Computed values

## 2H-tungsten disulfide (No. 194), (0001)-plane biaxial strain: +2%
GFN1-xTB (tight binding) results
remark: doubtful: it relaxed to a cell whose proportions differ from the given one's by over 8%
E_strain: 9.774 meV atom⁻¹
mean in-plane stress σ∥ (positive = tensile): 4.455 GPa

## Zn6SSe4Te (P3m1)
mTASK results
calculated minimum direct energy gap: 1.953 eV

## NbPt3 (Pm-3m), +1% biaxial strain in the (001) plane
r2SCAN results
minimum optical phonon frequency ω_min at the Γ point (imaginary modes negative): 93.30 cm^-1

## NiCuAl (Amm2)
SevenNet-l3i5 (machine-learned potential) results
bulk modulus B: 120 GPa

## B2NP (No. 115), under an applied pressure of 4 GPa
r2SCAN results
minimum optical phonon frequency ω_min at the Γ point (imaginary modes negative): 271.9 cm^-1
directionally averaged lattice thermal conductivity κL at 300 K: 97.41 W m⁻¹ K⁻¹
κ_lat ⊥ c at 300 K: 106.2 W m⁻¹ K⁻¹
lattice thermal conductivity κL along c at 300 K: 79.79 W m⁻¹ K⁻¹
mean κ_lat of the monoisotopic crystal at T = 300 K: 103.4 W m⁻¹ K⁻¹

## Ti2NiAu (P4mm), -1.2% biaxial strain in the (100) plane
LDA results
calculated E_gap: 0.00 eV

## indium bismuthide (No. 129), (001)-plane biaxial strain: +2.4%
PBEsol results
mean magnitude of the group velocity on the Fermi surface: 6.831 10⁵ m/s
mean in-plane stress σ∥ (positive = tensile): 1.143 GPa

## LiB (P63/mmc)
SOGGA results
volume per atom: 10.6 Å^3/atom

## PdZr6Sb (No. 200)
PBEsol results
bulk modulus B: 120 GPa

## LuLa3S4TeSe (No. 1)
HSE06 results
calculated E_gap: 2.75 eV

## SrSnTe2 (Cm)
PET-MAD-S 1.6 (machine-learned potential) results
remark: without LO-TO splitting
highest-frequency Γ mode without LO–TO splitting: 143 cm^-1

## Sc2SiS (No. 166)
WC results
N(E) within ~0.2 eV of EF: 0.329 states/eV per atom
mean magnitude of the group velocity on the Fermi surface: 4.240 10⁵ m/s

## rutile germanium dioxide, +2% [001] uniaxial strain, lateral dimensions fixed
HSE06 results
calculated minimum direct energy gap: 3.300 eV
measured: unstrained GeO2 (rutile, P42/mnm): optical gap 5.35 eV (direct-allowed transition)

## Ti3Mo (Cmmm)
PET-OMAD-S (machine-learned potential) results
remark: without LO-TO splitting
highest-frequency Γ mode without LO–TO splitting: 256 cm^-1

## MgTe (P42/mnm), at 1 GPa
r2SCAN results
unit cell dimension a: 7.689 Å
c-axis length: 4.631 Å
crystallographic density Dx: 3.686 g/cm³
mean nearest-neighbour (NN) spacing: 2.756 Å
minimum first-shell coordination distance d_min of Mg: 2.756 Å
first-shell Mg bond distance (max.): 2.793 Å
measured: MgTe (wurtzite, P63mc) at ambient pressure: density 3.85 g/cm³

## Sn4CuPd2 (No. 166)
r2SCAN results
minimum optical phonon frequency ω_min at the Γ point (imaginary modes negative): 50.46 cm^-1

## TiTlCsF6 (No. 149)
vdW-DF3-opt2 results
harmonic average of the effective mass of holes over crystal directions: 4.542 m₀

## CdPb3Se2STe (Cm)
PBEsol results
bulk modulus B: 29 GPa

## CdPbF6 (R-3), +3% biaxial strain in the (0001) plane
OFR2 results
volume per atom: 15.6 Å^3/atom

## SbRh3 (No. 221)
PBEsol results
minimum optical phonon frequency ω_min at the Γ point (imaginary modes negative): 123.0 cm^-1

## AlGa5InSb7 (No. 160)
HISS results
calculated minimum direct energy gap: 0.915 eV

## Sn3Si5 (R3m)
PBEsol results
elastic Debye temperature θD: 288.7 K

## KScSe2 (No. 160)
PBEsol results
minimum optical phonon frequency ω_min at the Γ point (imaginary modes negative): 62.98 cm^-1
average high-frequency dielectric constant: 6.204
orientationally averaged refractive index in the long-wavelength limit: 2.491
ne − no: -0.542

## Bi2Ca2Ba (No. 164)
PET-MAD-S 1.6+D3(BJ) (machine-learned potential) results
heat of formation: -1.15 eV/atom

## As2Te5 (C2/m)
r2SCAN+D3(BJ) results
heat of formation: 0.05 eV/atom

## GaAl2P3 (Imm2), at 8 GPa
PBEsol results
remark: without LO-TO splitting
highest-frequency Γ mode without LO–TO splitting: 489 cm^-1

## B2 PdMn (No. 221), (001)-plane biaxial strain: -2.4%
HSE06 results
remark: not the ground state; without LO-TO splitting
highest-frequency Γ mode without LO–TO splitting: 203 cm^-1

## Al2Mn2SiGe (No. 74)
SevenNet-l3i5 (machine-learned potential) results
Hill shear modulus: 38.61 GPa
Young's modulus (Voigt–Reuss–Hill average): 106.3 GPa
maximum zone-centre vibrational frequency of the computational cell: 393.4 cm^-1
ΔE_mix vs. P4/nmm MnAlGe and P4/nmm MnAlSi: 3.748 meV atom⁻¹
ν (Hill average): 0.377
speed of sound (longitudinal, polycrystalline): 6.204 km/s

## RbZnSb (P63/mmc)
PBEsol results
calculated E_gap: 0.52 eV

## BaCaAgBi (F-43m)
r2SCAN results
remark: without LO-TO splitting
highest-frequency Γ mode without LO–TO splitting: 125 cm^-1

## strontium orthosilicate (No. 70)
PBE0+SOC results
remark: without LO-TO splitting
highest-frequency Γ mode without LO–TO splitting: 907 cm^-1

## AlGa5N6 (No. 25)
r2SCAN results
remark: without LO-TO splitting
highest-frequency Γ mode without LO–TO splitting: 752 cm^-1